* amorphous In-Ga-Zn oxide (In:Ga:Zn = 2:1:3), In atom (bonded to 5 O; to 6 O without the defect; 2.62 Å from the defect) at an O vacancy (charge +2; the missing O was bonded to 1 In, 1 Ga and 2 Zn; nearest metals Zn at 2.2 Å, Ga at 2.3 Å, Zn at 2.4 Å, In at 2.6 Å and Zn at 3.4 Å): HSE06 on r²SCAN geometries (remark: such values missed their lab check, which had only other elements; a learned potential made the glass) ¹¹⁵In NMR quadrupolar coupling parameter C_Q 203 MHz